Computed values

CCSD(T)//PBE0-D3(BJ) run on gas-phase reaction CoBr → Co + Br (remark: a large T1 diagnostic) finished: bond dissociation energy at 298 K (as an enthalpy) = 270.0 kJ/mol
rev-vdW-DF2//r2SCAN+rVV10 run on clean copper (111) surface, reaction [C6H6N]* + CoCp2 → C5H5* + [C6H6N]Co(C5H5) (CoCp2 = bis(cyclopentadienyl)cobalt) at a full inhibitor layer of aniline (bound by aniline → C6H6N* + ½ H2; 5.4 per nm²), 1.48 nm² periodic slab model (remark: not checked against measurements; a surface atom is drawn up, over an unknown barrier; an inhibitor lifts off the surface, over an unknown barrier; from a constrained structure, not a true saddle) finished: transition-state energy relative to the separated reactants = 2.60 eV, ETS − EIS, with the adsorbed state as initial state (IS) = 3.22 eV
transition-state theory on PBE0-D3(BJ) run on gas-phase reaction Ga(NEt2) → GaH + EtN=CHMe (remark: not checked against measurements; the saddle lies below the separated products) finished: log10(k∞/s⁻¹) at 200 °C = -0.7, log10(k∞/s⁻¹) at 300 °C = 1.9, log10(k∞/s⁻¹) at 400 °C = 3.7
rev-vdW-DF2 on r2SCAN+rVV10 geometries run on Si₂N₂O glass, reaction Si-N + H2 → Si-H + H-N of one molecule with one Si-N bond, single 1.77 Å bond picked for low TS energy, attacked Si 4-fold coordinated by N, leaving N 3-fold coordinated by Si with its other bonds at 120° and 132° to this one (remark: the same calculation in r2SCAN+rVV10 missed its lab check on reaction energies; a learned potential made the glass) finished: ΔEr with respect to the isolated gas molecule and the empty glass host (exothermic if < 0) = 0.52 eV
optB88-vdW//rev-vdW-DF2 run on splitting of chemisorbed SiF₂I into adsorbed SiF₂ and an iodine adatom on Si-terminated WSi₂(112) with the tetragonal structure (remark: the same calculation in rev-vdW-DF2 missed its lab check; the saddle has no imaginary mode on a rigid slab; the surface itself rearranges) finished: activation energy from the adsorbed reactant = 0.15 eV
RPBE-D3//r2SCAN+rVV10 run on bis(N,N'-diisopropylacetamidinato)nickel adsorbed on hydroxylated α-Al2O3(0001), with 15.3 bridging OH per nm², not dissociated, surface concentration 0.73E14 cm-2 (remark: not checked against measurements) finished: adsorbate binding energy Eb (more negative = stronger binding) = -1.36 eV
HISS run on an O vacancy with added F near the interface of amorphous HfO2 on amorphous InGaZn4O7, 0.1 Å into the amorphous InGaZn4O7 from interface 2 (remark: one site in one model; a lower structure may be missing; not checked against measurements) finished: binding energy of F relative to a free F atom (positive if bound), Fermi level at the VBM of amorphous InGaZn₄O₇ = 2.31 eV, F binding energy with EF at midgap of a-InGaZn₄O₇ (free-atom reference, positive = bound) = 4.01 eV, binding energy Eb referenced to an isolated F atom, positive for a bound state, for the Fermi level at the conduction band minimum of amorphous InGaZn₄O₇ = 5.71 eV
transition-state theory on rev-vdW-DF2//r2SCAN+rVV10 run on bare InP(110) surface, reaction Ga(C2H5)3(g) → Ga(C2H5)2* + C2H5* (dissociative adsorption; Ga(C2H5)2 goes to the P atom and C2H5 to the In atom) at two top atoms that surface each other across a trough (bare In and bare P), 1.47 nm² simulation cell (remark: r2SCAN+rVV10 missed its lab check on barriers) finished: log k (base 10, s⁻¹) referenced to the adsorbed state, T = 400 °C = 11.5, log k (base 10, s⁻¹) referenced to the adsorbed state, T = 550 °C = 11.8, log k (base 10, s⁻¹) referenced to the adsorbed state, T = 700 °C = 12.0